Computed values

[r2SCAN with HSE06 band edges] Sc2TeO6 (P42/mnm), N on O's site, site 8j at 0.31 0.31 0.35: E(+/0) - E_VBM = 0.81 eV, E_CBM - E(+/0) = 3.54 eV, E(0/−) - E_VBM = 2.16 eV, E_CBM - E(0/−) = 2.19 eV
[r2SCAN with HSE06 band edges] Sn(SO3)2 (P21/c), native tin interstitial (remark: further charges may be stable): E(4+/3+) - E_VBM = 0.21 eV, E_CBM - E(4+/3+) = 4.17 eV, E(3+/2+) - E_VBM = 0.36 eV, E_CBM - E(3+/2+) = 4.01 eV, E(2+/0) - E_VBM = 2.12 eV, E_CBM - E(2+/0) = 2.26 eV
[DD-RSH-CAM] clinopyroxene CaMgGe2O6, missing oxygen atom, Wyckoff site 8f, x = 0.14, y = 0.26, z = 0.66 (remark: further charges may be stable): E(2+/0) - E_VBM = 4.21 eV, E_CBM - E(2+/0) = 2.94 eV
[r2SCAN+rVV10 with HSE06 band edges] MgMoTeO6 (P21212), Mo vacancy: E(2−/6−) - E_VBM = 2.66 eV, E_CBM - E(2−/6−) = 1.53 eV
[r2SCAN with HSE06 band edges] CuSCN (P63mc), P on S's site: E(0/−) - E_VBM = 1.19 eV, E_CBM - E(0/−) = 2.01 eV
[HSE] YGaS3 (Ama2), native sulfur interstitial (remark: further charges may be stable): E(0/2−) - E_VBM = 2.15 eV, E_CBM - E(0/2−) = 0.70 eV
[r²SCAN] ZB InP, oxygen–tin complex (O_P–Sn_In): E(2+/0) - E_VBM = 0.21 eV
[HSE] wurtzite GaN (P63mc), cadmium–phosphorus complex (Cd_Ga–P_N) (remark: Cd_Ga–P_N(+4) can rearrange into a lower defect; Cd_Ga–P_N(+4) may not be converged; Cd_Ga–P_N can rearrange into a lower defect): E(4+/0) - E_VBM = 0.52 eV, E_CBM - E(4+/0) = 2.68 eV